Computed values

With r2SCAN+D3(BJ)-ATM, we obtain for O substituting for N (site 2 of 3) in α-P3N5 (C2/c) (1 in 20) a net spin magnetic moment per cell of 1 μB and a maximum atom-resolved spin moment of 0.166 μB.